Computed values

Sc3VO6 (R-3) / r2SCAN, with PBEsol+U's ε∞ / static relative permittivity 14.9